DFT results

When BaVO3 [P21/m] is calculated with DFT (PBEsol), the average of the 7 shortest interatomic distances from the Ba site is 2.717 Å.